DFT results

Crystal; Symmetry; Method; Result
MgHfBi; No. 129; HSE; ΔH_f -0.32 eV per atom
Cd5MgS4Te2; No. 156; GGA-PBEsol; "lattice parameter a 4.262 Å; lattice parameter c 20.78 Å; mass density 4.925 g/cm^3; average distance from each atom to its closest neighbor 2.570 Å"